{"formula": "Ca4AlSn3(101) surface", "sg": "I4/mcm", "case": "5.3 Å slab", "xc": "r2SCAN meta-GGA", "mean distance to the nearest neighbour [Å]": 2.997, "distance between the film's outermost nuclei [Å]": 4.403, "shortest distance between two atoms [Å]": 2.731}
{"formula": "KPtF6(11-20) surface", "sg": "R-3", "case": "3.7 Å slab", "xc": "SevenNet-0 (machine-learned potential)", "surface energy [J/m²]": 0.12}
{"formula": "HfTaNb(100) surface", "sg": "I4mm", "case": "6.7 Å slab", "xc": "r²SCAN+SOC", "density of states within about 0.2 eV of the Fermi level [states/eV per atom]": 1.246}
{"formula": "Ga2STe2", "sg": "Cm", "xc": "DFT-LDA", "calculated band gap [eV]": 1.32}
{"formula": "W2Mo(101) surface", "sg": "I4/mmm", "case": "11.9 Å slab", "xc": "r2SCAN meta-GGA", "density of states within about 0.2 eV of the Fermi level [states/eV per atom]": 0.712}
{"formula": "HfPt2Cu(001) surface", "sg": "Pmmn", "case": "9.6 Å slab", "xc": "r2SCAN meta-GGA", "mean distance to the nearest neighbour [Å]": 2.677, "distance between the film's outermost nuclei [Å]": 7.800, "shortest distance between two atoms [Å]": 2.638}
{"formula": "MgLaAgSi2", "sg": "I-4m2", "case": "neutral Ag-on-La antisite (AgLa), calculated in a cell of 25 atoms", "xc": "HSE06 hybrid DFT", "density of states within about 0.4 eV of the Fermi level [states/eV per atom]": 0.248}
{"formula": "Cd4HgS4Te(100) surface", "sg": "Imm2", "case": "4.2 Å slab", "xc": "HSE06 hybrid DFT", "surface energy [J/m²]": 0.24}
{"formula": "CaIn6Sn", "sg": "P4/mmm", "xc": "r2SCAN meta-GGA", "lattice constant a [Å]": 6.973, "lattice constant c [Å]": 4.365}
{"formula": "Fe5Co3B8", "sg": "Pmm2", "case": "Mn at the Fe position (MnFe) (site 2 of 5), 10% Mn-doped", "xc": "r2SCAN meta-GGA", "density of states within about 0.4 eV of the Fermi level [states/eV per atom]": 0.523, "spin polarisation near the Fermi level [%]": -21.53, "net spin moment of the cell [μB]": 13.23, "largest spin moment on one atom [μB]": 2.248}
{"formula": "SrPt2O6", "sg": "P-31m", "case": "neutral native Pt interstitial (Pt(i)), calculated in a cell of 27 atoms", "xc": "r2SCAN meta-GGA", "largest shift of a host atom [Å]": 0.346}
{"formula": "ScAl3Te6", "sg": "R3", "xc": "HSE06 hybrid DFT", "remark": "doubtful: it includes the strain energy of another functional's geometry", "energy of mixing from Sc2Te3 and Al2Te3 in the R-3 structure [meV/atom]": 30.60}
{"formula": "MgZr2Al", "sg": "P4/mmm", "xc": "HSE12s", "density of states within about 0.4 eV of the Fermi level [states/eV per atom]": 0.660}
{"formula": "Ga3Al2N4P", "sg": "Cm", "xc": "HSEsol", "calculated widest gap near the Fermi level [eV]": 1.206, "calculated gap between filled and empty levels [eV]": 1.206}
{"formula": "K5Li3O4", "sg": "P-43m", "xc": "HSE06+BSE", "binding energy of the lowest direct exciton [eV]": 0.774, "refractive index at 589 nm with excitons": 2.018}
{"formula": "rock-salt InP", "sg": "Fm-3m", "case": "Au substituting for In, 1 in 27", "xc": "HSE06 hybrid DFT", "remark": "doubtful: it includes the strain energy of another functional's geometry", "substitution energy [eV]": 0.79}